We ran r²SCAN+rVV10 with HSE06 band edges on orthorhombic Cu₂MgSiSe₄(010)/hexagonal ZnS(10-10) [4H polytype] and found that its valence offset (film less substrate) is 0.974 eV and its conduction offset (film less substrate) is -0.351 eV.
We ran r²SCAN+rVV10 with HSE06 band edges on cubic YNiSb(110)/cubic Xe(110) and found that its valence offset (film less substrate) is 5.19 eV and its conduction offset (film less substrate) is -1.37 eV.
We ran r²SCAN+rVV10 with HSE06 band edges on hexagonal BN(0001)/tetragonal BaO₂(110) and found that its valence offset (film less substrate) is -1.69 eV and its conduction offset (film less substrate) is -0.0325 eV.
We ran r²SCAN+rVV10 with HSE06 band edges on rhombohedral NaHoS₂(0001)/trigonal SnSe₂(0001) (remark: 4f levels left out) and found that its valence offset (film less substrate) is 0.775 eV and its conduction offset (film less substrate) is 2.62 eV.
When tetragonal AlInAs₂(100) [zincblende (110)]/tetragonal InGaAs₂(100) [zincblende (110)] is calculated with r²SCAN+rVV10 with HSE06 band edges, the valence offset (film less substrate) is -0.298 eV and the conduction offset (film less substrate) is 0.541 eV.
We ran r²SCAN+rVV10 with HSE06 band edges on orthorhombic BiNbO₄(010)/orthorhombic MgNb₂O₆(100) and found that its valence offset (film less substrate) is 0.869 eV and its conduction offset (film less substrate) is -0.172 eV.
We ran r²SCAN+rVV10 with HSE06 band edges on trigonal SnS₂(0001)/SiO₂(101) (P4₁2₁2) and found that its valence offset (film less substrate) is 2.15 eV and its conduction offset (film less substrate) is -3.13 eV.
When P4/nmm WO3(001) on I41/a CaWO4(001) is calculated with r²SCAN+rVV10 with HSE06 band edges, the valence offset (film less substrate) is -0.750 eV and the conduction offset (film less substrate) is -4.67 eV.
When Fm-3m Rb2O(111) on P3221 SiO2(01-11), fit 2 is calculated with r²SCAN+rVV10 with HSE06 band edges, the valence offset (film less substrate) is 6.29 eV and the conduction offset (film less substrate) is 1.17 eV.
When cubic InSb(110)/cubic Ag₂O(110) is calculated with r²SCAN+rVV10 with HSE06 band edges, the valence offset (film less substrate) is 0.811 eV and the conduction offset (film less substrate) is -0.131 eV.
When cubic BeSe(110)/cubic SrTiO₃(100) is calculated with r²SCAN+rVV10 with HSE06 band edges, the valence offset (film less substrate) is 1.45 eV and the conduction offset (film less substrate) is 1.45 eV.
We ran r²SCAN+rVV10 with HSE06 band edges on hexagonal InGaO₃(11-20)/cubic CaSe(100) and found that its valence offset (film less substrate) is -1.87 eV and its conduction offset (film less substrate) is -1.41 eV.